RbCrS2 (space group No. 160) (under biaxial strain of -1% in the (10-10) plane) was studied in r2SCAN, where its magnetization M equals 0.75 μ_B/atom.